DFT results

RPBE//rev-vdW-DF2 predicts that AlH* → Al* + H* on Al-terminated RuAl(100) (remark: this method puts whole depositions too far uphill) has a ΔEr (each adsorbed species calculated separately) of 0.26 eV.

r2SCAN+rVV10 predicts that a free-standing (110) film of 4 cation layers cut from monoclinic (P21/c) Hf0.5Zr0.5O2 (Hf and Zr in alternate planes, bare) (remark: not checked against measurements; the k-mesh can miss a band edge) has a mean IE of the two faces of 6.14 eV, an electron affinity averaged over both surfaces of 1.89 eV and a theoretical E_gap (counting any surface states) of 4.25 eV.

HSE06 on r2SCAN geometries predicts that an O atom (neighbours Ga at 1.82 Å (which has 4 O), Ga at 1.98 Å (5 O), In at 2.11 Å (5 O); 2.43 Å from the defect) at an O vacancy (charge +1; the missing O was bonded to 1 In and 2 Ga; nearest metals Ga at 1.8 Å, Ga at 2.0 Å, In at 2.3 Å, In at 3.3 Å and Ga at 3.5 Å) in amorphous In-Ga oxide (In:Ga = 1:2) (remark: a learned potential made the glass; it may ionize in a larger cell; this form is never the stable one in HSE06) has a spin-up minus spin-down s-electron count in the atomic PAW sphere of 0.009 electrons and a p component of the local spin magnetization in the PAW sphere of 0.037 electrons.

transition-state theory on rev-vdW-DF2//r2SCAN+rVV10 predicts that dimethylbis(methylcyclopentadienyl)hafnium adsorbed on a full inhibitor layer of bis(dimethylamino)dimethylsilane (bound by SiMe2(NMe2)2 + H* → SiC4H12N* + C2H7N; 2.1 per nm²), less one molecule per cell, on amorphous SiO2 surface bearing 4.1 OH groups per nm² (in-plane cell area 1.45 nm²) (remark: not checked against measurements; one patch of a glass that a learned potential made; the reference layer relaxed to a lower form; the slab has a lower form; with estimated vibrations) has an activation energy for molecular desorption from the Arrhenius equation at 250 °C of 0.69 eV, a log10 k_des (k_des in s⁻¹) for desorption of the intact molecule at 150 °C of 10.2, a log10 k_des (k_des in s⁻¹) for desorption of the intact molecule at 250 °C of 11.8 and a log10 k_des (k_des in s⁻¹) for desorption of the intact molecule at 350 °C of 12.8.

r2SCAN-D4//PBE0-D3(BJ) gives the gas-phase reaction Ti(NEtMe)(OMe)3 → TiH(OMe)3 + MeN=CHMe (remark: not checked against measurements) a reaction enthalpy at 298 K of 174.4 kJ/mol.

RPBE gives NiAl (CsCl prototype) with Al replaced by Ti at the Σ5 [001](310) STGB (solute coverage of 1.29 nm⁻²) (remark: not checked against measurements) a segregation energy at the most favourable site relative to the corresponding bulk NiAl site, negative if bound of -0.23 eV.

ωB97M-V//ωB97X-D3(BJ) predicts that gaseous MoF5(SMe) (name: pentafluoro(methanethiolato)molybdenum) has a ΔE for cation relaxation from the neutral equilibrium structure of -0.95 eV and an energy of the optimised anion relative to the vertically formed anion of -0.75 eV.

PBE0-D3(BJ)//ωB97X-D3(BJ) gives the gas-phase dissociative electron attachment e⁻ + ZrF3(NMe2) → ZrF2(NMe2) + F⁻ (remark: not checked against measurements) a thermochemical threshold Eth(0 K) of 3.28 eV.

ωB97M-V//ωB97X-D3(BJ) predicts that the gas-phase reaction HN(CH3)2 + SiF(OSiH3)3 → HF + Si(OSiH3)3(N(CH3)2) (second reactant: a molecular model of a fluoride; surface modeled: silica) (remark: not checked against measurements; the saddle lies below the separated products) has a Δ‡H at 298 K (singlet PES, referenced to separated reactants) of 51.1 kJ/mol.

DFT (r2SCAN) predicts that an In atom (bonded to 5 O; to 6 O without the defect; 2.39 Å from the defect) at an O vacancy (charge 0; the missing O was bonded to 3 In and 1 Zn; nearest metals In at 1.9 Å, In at 2.0 Å, In at 2.4 Å, Zn at 2.7 Å and Ga at 3.6 Å) in amorphous mixed oxide of indium, gallium and zinc in the atomic proportions 4:1:1 (remark: not checked against measurements; a learned potential made the glass; it may ionize in a larger cell; with the core hole its sign may differ) has an In 1s BE shift (initial state only) vs. mean In BE of the defect-free film of 0.31 eV and an initial-state ΔBE(In 1s) vs. the same atom without the defect of 0.27 eV.

PBEsol on HSE06 geometries predicts that O on N's site next to interstitial H in wurtzite AlN in P63mc (charge +1, spin 1/2, about Cs symmetry) (remark: this charge is never the stable one) has a combined contribution of all aluminum atoms to the net spin magnetisation of 0.10 electrons, a combined contribution of all hydrogen atoms to the net spin magnetisation of 0.47 electrons, a combined contribution of all nitrogen atoms to the net spin magnetisation of 0.40 electrons and a combined contribution of all oxygen atoms to the net spin magnetisation of 0.03 electrons.

DFT (r2SCAN) gives an In atom (neighbours O at 2.08, 2.09, 2.17, 2.18 and 2.23 Å; nearest metal Ga at 2.96 Å; 4.73 Å from the defect) at an O vacancy holding one H (charge 0; as H on metal; the missing O was bonded to 3 In and 1 Ga; nearest metals In at 1.9 Å, Zn at 2.1 Å, In at 2.3 Å, Ga at 3.0 Å and Ga at 3.5 Å) in low-density amorphous InGaZnO4 (5.53 g/cm³) (remark: not checked against measurements; a learned potential made the glass; this method's Ga and In couplings were 30 to 70% too small in two measured radicals; the isotropic part lacks core polarization; this form is never the stable one in HSE06) a Fermi contact term for ¹¹⁵In of 136 MHz, a principal value of A(¹¹⁵In) with the smallest magnitude of 133 MHz, an intermediate-magnitude principal value of the ¹¹⁵In hyperfine tensor of 134 MHz and an A_max(¹¹⁵In) (hyperfine principal value of largest magnitude) of 140 MHz.

B2GP-PLYP-D3(BJ)//ωB97X-D3(BJ) predicts that gaseous ReI2 (name: rhenium diiodide) (remark: not checked against measurements; probably a little low, as the bonds to iodine come out too short) has an EA_v of 2.38 eV and a VDE (anion) of 2.40 eV.

DFT (PBEsol) gives zinc blende Al0.75Sc0.25N with Hf on 12.5% of the cation sites and compensating vacancies on 4.17% of the cation sites (stress-free, one quasi-random Al28Sc12Hf6N48 cell) (remark: not checked against measurements) an energy referenced to the wurtzite polymorph of 151.2 meV per formula unit.

DFT (r2SCAN) gives polar orthorhombic (Pca21) ZrO2 with Ti on 6.25% of the cation sites ((111) film at -2% biaxial strain, one quasi-random Zr30Ti2O64 cell, uniform polarization reversal through the tetragonal structure) (remark: the same calculation in r2SCAN+rVV10 missed its lab check; real films switch at far lower fields) a forward intrinsic coercive field (maximum-slope estimate from the switching path) of 7.0 MV/cm and an intrinsic Ec from the steepest slope of the path (backward) of 7.2 MV/cm.

HSE06 + a hydrogenic model with r2SCAN's band mass gives Ge on Sb's site in AlSb in F-43m (remark: spin-orbit coupling matters here, and is left out; not checked against measurements) an E(-1/0) - E_VBM of 0.06 eV and an E_CBM - E(-1/0) of 1.70 eV.